Simulation summary

[DFT-LDA] orthorhombic Pd-Ag compound Pd₃Ag [Cmmm]: density of states within about 0.2 eV of the Fermi level = 1.114 states/eV per atom, mean Fermi velocity = 3.397 10⁵ m/s
[HSE06 hybrid DFT] monoclinic lanthanum tin germanide (La₄SnGe₃) [Cm], (010) biaxial strain, ε = -1%: density of states within about 0.2 eV of the Fermi level = 0.614 states/eV per atom, energy relative to the unstrained cell = 2.741 meV/atom, mean in-plane stress, positive in tension = -1.522 GPa
[MS0] rhombohedral Hg₄SiGe₃ [R3m]: density of states within about 0.2 eV of the Fermi level = 0.426 states/eV per atom
[SCAN+rVV10] rhombohedral La-Pt-Ni-Al compound LaPtNiAl [R3m]: density of states within about 0.2 eV of the Fermi level = 0.571 states/eV per atom, mean Fermi velocity = 4.798 10⁵ m/s